Cs2HgSBr6 [I4/mmm] / r²SCAN+rVV10 / electron density of states mass: 1.7 m_e / effective density of conduction states at 300 K: 5.5e+19 per cm³ / distance to the next conduction band: 0.71 eV / hole mass: 1.2 m_e / hole density of states mass: 3.2 m_e / effective density of valence states at 300 K: 1.5e+20 per cm³
ErPt4In [F-43m] / r2SCAN / formation energy: -0.88 eV per atom